When an H atom (neighbours Ga at 1.57 Å (which has 3 O); nearest O at 2.72 and 2.80 Å) at an O vacancy holding one H (charge -1; as H on metal; the missing O was bonded to 2 Ga and 2 Zn; nearest metals Ga at 1.8 Å, Zn at 2.5 Å, Ga at 2.9 Å, In at 3.3 Å and Zn at 3.5 Å) in underdense amorphous InGaZnO4 of density 5.24 g/cm³ is calculated with DFT-r2SCAN (remark: such values missed their lab check, which had only other elements; a learned potential made the glass; it may ionize in a larger cell; metals trap two of the electrons, and in HSE06 such forms are almost never as stable as charge +1; includes a lasting rearrangement of the glass), the ²H QCC (C_Q) is 0.073 MHz and the asymmetry parameter of the nuclear quadrupole interaction is 0.02.